Calculated properties

beta-Ga2O3, F replacing O (FO), lowest-energy configuration for each charge state by HSE06 (remark: not checked against measurements) → Ω_rel for q = +1 with EF at the valence-band maximum 1.5 Å^3, V_rel (q = +1, EF = CBM) 8.9 Å^3, biaxial strain coefficient of the formation energy ((001) plane, tensile strain positive) in charge state +1, Fermi energy at the valence-band maximum -16 meV/%, dE^f/dε under [100] uniaxial tension, charge state +1, EF = EV 16 meV/%
a-InGaZnO (In:Ga:Zn = 3:1:2), In atom (bonded to 5 O; 3.93 Å from the defect) at an O vacancy (charge +2; the missing O was bonded to 2 In, 1 Ga and 1 Zn; nearest metals In at 2.1 Å, In at 2.3 Å, Ga at 2.4 Å, Zn at 2.9 Å and Ga at 3.3 Å) by HSE06 on r²SCAN geometries (remark: such values missed their lab check, which had only other elements; a learned potential made the glass; includes a lasting rearrangement of the glass) → C_Q(¹¹⁵In) -225 MHz
amorphous HfO2 surface bearing 6.7 OH groups per nm², reaction O-H* + Hf(NMe2)4 → O-Hf(NMe2)3* + HNMe2 (Hf(NMe2)4 = tetrakis(dimethylamido)hafnium) at a full inhibitor layer of 3-hexyne (bound by hexyne + H* → C6H11*; 2.5 per nm²), in-plane cell area 1.19 nm², pressure of the gas 10 Pa by transition-state theory on rev-vdW-DF2//r²SCAN+rVV10 (remark: not checked against measurements; a surface atom is drawn up, over an unknown barrier; an unconfirmed saddle; one patch of a glass that a learned potential made; the top may be a constrained point on the way into the layer; with estimated vibrations) → log10(r_net / s⁻¹) per site at 150 °C, competing reactions neglected -17.8, log10(r_net / s⁻¹) per site at 250 °C, competing reactions neglected -15.4, log10(r_net / s⁻¹) per site at 350 °C, competing reactions neglected -13.8
reaction TiCpCl3(g) + 4 Al(CH3)3(g) → Al3Ti(s) + AlCl3(g) + 17/5 CpH(g) + 103/10 H2(g) by RPBE//rev-vdW-DF2 (remark: this method missed its lab check, putting depositions too far uphill) → ΔE_elec of reaction 7.13 eV, free energy of reaction, ΔGr, at 200 °C and a partial pressure of 1 bar for each gas 1.41 eV, free energy of reaction, ΔGr, at 300 °C and a partial pressure of 1 bar for each gas 0.55 eV, free energy of reaction, ΔGr, at 400 °C and a partial pressure of 1 bar for each gas -0.31 eV
a-InGaZnO (In:Ga:Zn = 2:1:1), H atom (of a hydroxyl; nearest O at 0.996 and 1.68 Å; its O has Zn at 2.02 Å (which has 4 O), Zn at 2.09 Å (5 O), In at 2.17 Å (6 O)) at interstitial H (charge +1; as a hydroxyl; nearest metals Zn at 2.4 Å, In at 2.6 Å, Zn at 2.6 Å, Ga at 2.7 Å and In at 2.8 Å) by LAK on r²SCAN geometries (remark: such values missed their lab check, which had only other elements; a learned potential made the glass; includes a lasting rearrangement of the glass) → ²H C_Q 0.197 MHz, quadrupole asymmetry parameter η 0.04
a-InGaZnO (In:Ga:Zn = 2:1:2), In atom (bonded to 5 O; 3.22 Å from the defect) at an O vacancy holding one H (charge +1; as H on metal; the missing O was bonded to 3 In and 1 Zn; nearest metals Zn at 1.8 Å, In at 2.2 Å, In at 2.4 Å, In at 2.6 Å and In at 3.2 Å) by r2SCAN (remark: not checked against measurements; a learned potential made the glass; without the cell's charged background, about 0.2 eV higher per unit of positive charge; with the core hole its sign may differ) → initial-state contribution to the In 1s binding energy shift from the average over In atoms in the defect-free film -0.07 eV, In 1s binding energy shift without final-state effects, relative to the same atom in the absence of the defect 0.13 eV
amorphous TiO2 with 4.1 OH per nm², reaction O-[C3H9Si]* + Hf(NMe2)4 → O-Hf(NMe2)3* + [C3H9Si]NMe2 (Hf(NMe2)4 = tetrakis(dimethylamido)hafnium) at a full inhibitor layer of (dimethylamino)trimethylsilane (bound by SiMe3(NMe2) + H* → SiC3H9* + C2H7N; 3.4 per nm²), less one molecule per cell,, 1.46 nm² cell by r²SCAN+rVV10 (remark: not checked against measurements; an unconfirmed saddle; one patch of a glass that a learned potential made) → apparent barrier (transition state vs. separated reactants) 0.94 eV, activation barrier from the adsorbed state 1.90 eV
a-InGaZnO (In:Ga:Zn = 2:3:1), O atom (bonded to 2 In and 2 Ga; 2.71 Å from the defect) at an O vacancy (charge +2; the missing O was bonded to 1 In and 2 Ga; nearest metals In at 2.2 Å, Ga at 2.2 Å, Ga at 2.3 Å, In at 3.4 Å and Zn at 3.4 Å) by r2SCAN (remark: not checked against measurements; a learned potential made the glass; without the cell's charged background, about 0.2 eV higher per unit of positive charge; with the core hole its sign may differ) → initial-state contribution to the O 1s binding energy shift from the average over O atoms in the defect-free film 0.20 eV, O 1s binding energy shift without final-state effects, relative to the same atom in the absence of the defect 0.18 eV
a-InGaZnO (In:Ga:Zn = 1:1:4), Zn atom (with a share of the trapped electrons; neighbours O at 1.98, 2.03 and 2.03 Å; nearest metal Zn at 2.52 Å; 1.76 Å from the defect) at an O vacancy (charge 0; the missing O was bonded to 4 Zn; nearest metals Zn at 1.5 Å, Zn at 1.8 Å, Zn at 1.9 Å, Zn at 3.2 Å and Zn at 3.3 Å) by r²SCAN ΔSCF (remark: not checked against measurements; a learned potential made the glass) → Zn 2p core-level binding energy shift relative to the Zn average in the defect-free film -0.04 eV
CuAl2 (I4/mcm), interstitial F, under 1 bar each of HF and H2, if no compound forms by r²SCAN+rVV10 on rescaled r²SCAN geometries (remark: not checked against measurements; beyond the dilute limit, so only a formal value) → log₁₀ ceq (dissolved F atoms per host atom, T = 100 °C) 1.2, log₁₀ ceq (dissolved F atoms per host atom, T = 400 °C) -1.5
C49 ZrSi2, after r2SCAN structural relaxation, unit cell with c < a < b by LAK → G/A (ballistic) across (001) 0.373 ×10¹⁵ S/m², G/A (ballistic) across (100) 0.328 ×10¹⁵ S/m², G/A (ballistic) across (010) 0.204 ×10¹⁵ S/m², G/A (ballistic) across (110) 0.324 ×10¹⁵ S/m², G/A (ballistic) across (101) 0.343 ×10¹⁵ S/m², G/A (ballistic) across (011) 0.368 ×10¹⁵ S/m²
near-interface oxygen vacancy in a-SiO2/a-InGaZnO4, structural model 2, 3.2 Å into the amorphous InGaZnO4 from interface 1, total charge +2, reaction: H in the O vacancy + H on a nearby anion → the vacancy + H2 by r2SCAN (remark: one path at one site in one model; the products have a lower arrangement; the end differs between HSE06 and r2SCAN; only H's modes are counted, with one too many at the saddle; not checked against measurements) → ZPE(TS) − ZPE(initial state), H isotope -0.132 eV, ΔE_ZPE‡ (forward, D) -0.093 eV, ΔZPE‡_rev (H) 0.012 eV, change in reverse barrier height due to zero-point energy, D case 0.008 eV, ZPE correction to the reaction energy (H) -0.143 eV, ZPE(final state) − ZPE(initial state), D isotope -0.101 eV
CNH2 adsorbed on Si-terminated HfSi(210) (axes b < c < a) by rev-vdW-DF2 (remark: this method missed its lab check) → E_form (ref. CH4(g), NH3(g), H2(g)) 1.18 eV
gas-phase reaction e + HSCH2CH2SH → SH⁺ + CH2CH2SH + 2e, parent molecule: 1,2-ethanedithiol by r²SCAN-D4//ωB97X-D3(BJ) (remark: not checked against measurements) → thermodynamic energy threshold E_thr at 0 K 13.25 eV
Ti-site-substituted SrTiO3 in the perovskite structure (1 Zr per 4 f.u.), (001) film, -2% epitaxial strain, P4 structure, pseudocubic cell with a ≤ b by PBEsol (remark: the same calculation in PBEsol on the r2SCAN+rVV10 structure missed its lab check; for one orientation of the dopants) → ion-clamped dielectric constant in the a direction 5.74, high-frequency dielectric constant along b 5.74, c-axis electronic dielectric constant 5.42
decomposition of surface-bound NHN to surface-bound NH and nitrogen adatom on Ir(211) by harmonic transition-state theory on optB88-vdW//rev-vdW-DF2 (remark: the same calculation in rev-vdW-DF2 missed its lab check on barriers) → 200 °C forward rate constant, log10(k/s⁻¹) 5.5, 300 °C forward rate constant, log10(k/s⁻¹) 6.7, 400 °C forward rate constant, log10(k/s⁻¹) 7.5, log10(k_rev/s⁻¹) at 300 °C, per site at unit coverages -3.5
V + Mn system (two neutral atoms in free space), spin-polarized (unrestricted), lowest state found by scalar-relativistic r²SCAN → net number of unpaired electrons at 1.1 Å 0.00, net number of unpaired electrons at 1.2 Å 0.00, net number of unpaired electrons at 1.3 Å 0.00, net number of unpaired electrons at 1.4 Å 0.00
4H-SiC, B-O pair (B_C–O_i), 4H, C(k) site, q = +2, S = 1/2, approx. Cs symmetry by r²SCAN on HSE06 geometries → spin population summed over all B atoms 0.25 electrons, spin population summed over all C atoms 0.40 electrons, spin population summed over all O atoms 0.11 electrons, spin population summed over all Si atoms 0.23 electrons
cubic Ni3Si (#221), Si excess of 0.2 at.% by RPBE + dilute-defect thermodynamics (remark: the same calculation in r2SCAN missed its lab check on diffusion in compounds; uses lower magnetic states in which it wasn't relaxed) → apparent activation energy for interstitial-mediated diffusion at 300 °C, Si interstitial, formation plus migration 3.08 eV
SiBr4 on the Si-terminated C49-TiSi2(021) surface (a < c < b) by rev-vdW-DF2 (remark: this method missed its lab check) → adsorption energy, with more negative values meaning stronger binding -0.45 eV, E_form (ref. HBr(g), SiH4(g), H2(g)) -3.44 eV
2H-MoS2, Fe at an interstitial site (Fe_i) by r²SCAN+rVV10 with HSE06 band edges (remark: a lower state may be missing) → zero-phonon transition energy for hole capture by the q = 0 defect 0.85 eV, relaxation energy for hole capture in charge state 0 0.16 eV, average phonon energy for hole capture in charge state 0 42 meV, lower bound on the HR factor for hole capture at charge 0 3.9, classical barrier for nonradiative hole capture in charge state 0 0.72 eV, PL FWHM (300 K, hole capture, initial charge 0) 0.24 eV
AuCu3-type Sn3Y, (110) single crystal, in-plane transport perpendicular to [001], fully diffuse surface scattering (p = 0) by r²SCAN + a Boltzmann size-effect model (remark: not checked against measurements; its bulk resistivity comes from a calculation that missed its lab check; the phonons aren't converged) → line resistivity at 295 K (5 nm CD, aspect ratio 1) 44.7 micro-ohm cm, line resistivity at 295 K (10 nm CD, aspect ratio 1) 36.1 micro-ohm cm, line resistivity at 295 K (20 nm CD, aspect ratio 1) 31.9 micro-ohm cm
amorphous SiO2 with 4.1 OH per nm², tricarbonyl(1,3-cyclohexadiene)ruthenium adsorbed on a full inhibitor layer of trimethoxy(propyl)silane (bound by Si(nPr)(OMe)3 + H* → SiC5H13O2* + CH4O; 2.8 per nm²), 1.45 nm² cell by transition-state theory on optB88-vdW//r²SCAN+rVV10 (remark: not checked against measurements; one patch of a glass that a learned potential made; the slab has a lower form; with estimated vibrations) → log10 of the molecular desorption rate constant in s⁻¹ at 150 °C 10.1, log10 of the molecular desorption rate constant in s⁻¹ at 250 °C 11.6, log10 of the molecular desorption rate constant in s⁻¹ at 350 °C 12.7
the reaction CH2NH* → CH2N* + H* on Co/Si-terminated CoSi(100) by rev-vdW-DF2 (remark: this method missed its lab check) → transition-state energy relative to the adsorbed reactant 1.41 eV, ETS − E(gas-phase reactant) -0.57 eV
reaction SiI* → I* + Si* on Si-terminated TiSi(210) (axes b < c < a) by rev-vdW-DF2 → d(Si–I) at the transition state for the bond being cleaved 3.42 Å, magnitude of the TS imaginary frequency with the slab atoms held fixed 13 cm-1, q_ads(TS), net Bader charge -0.67 e, ZPE difference between transition state and initial state -0.01 eV
surface reaction Mo(NH2)(PF3)3(ads) → Mo(NH)(PF3)3(ads) + H(ads) on the Mo/N-terminated (001) plane of β-Mo2N by rev-vdW-DF2 (remark: this method puts whole depositions too far uphill) → reaction energy with each species adsorbed separately 0.35 eV
reaction ScCp2* → Sc(Cp)* + (Cp)* on Al/Sc-terminated Al3Sc(111) by rev-vdW-DF2 (remark: this method puts whole depositions too far uphill) → reaction energy with each species adsorbed separately -0.07 eV
gas-phase ion-pair formation e⁻ + BH2(OtBu) → BH2⁻ + OtBu⁺ (rearranged) + e⁻ by B2GP-PLYP-D3(BJ)//ωB97X-D3(BJ) (remark: not checked against measurements; a ground state's spin is unsure) → thermodynamic energy threshold E_thr at 0 K 11.66 eV
gaseous NiOF, name: fluorooxonickel by ωB97M-V//ωB97X-D3(BJ) (remark: not checked against measurements; the double hybrid and the other functionals disagree) → vertical ionization potential 11.95 eV
single Bi atom on unsupported graphene with a six-carbon pore, one hexagon in size, whose 6 pore-edge atoms are substituted by O by rev-vdW-DF2 on r²SCAN+rVV10 geometries (remark: the same calculation in r2SCAN+rVV10 missed its lab check; the top is a crossing of two electronic states) → transition-state energy for penetration relative to the free atom 0.84 eV, energy difference between the penetration transition state and an adatom on the pristine sheet, positive if the transition state is higher 1.02 eV
gaseous SbH2(SMe), name: dihydrido(methanethiolato)antimony by CCSD(T)//ωB97X-D3(BJ) (remark: not checked against measurements) → vertical ionization potential 8.99 eV, IP_ad 8.56 eV, EA_ad 0.30 eV, vertical detachment energy of the anion 0.96 eV
wurtzite ZnO (P63mc), Na on Zn's site next to a vacancy of O, in its lowest form at each charge by HSE06 (remark: not checked against measurements) → CTL (+1/-1) referenced to the valence band edge, cell volume changed hydrostatically by -1.5% 2.147 eV, CTL (+1/-1) referenced to the valence band edge, cell volume changed hydrostatically by +1.5% 2.372 eV, defect level E(+1/-1) − Ev, (001) biaxial strain of -2% 2.088 eV, defect level E(+1/-1) − Ev, (001) biaxial strain of +2% 2.455 eV, (+1/-1) charge transition level above the VBM at -1% strain under uniaxial stress along [100], most favorable defect orientation 2.211 eV, (+1/-1) charge transition level above the VBM at +1% strain under uniaxial stress along [100], most favorable defect orientation 2.271 eV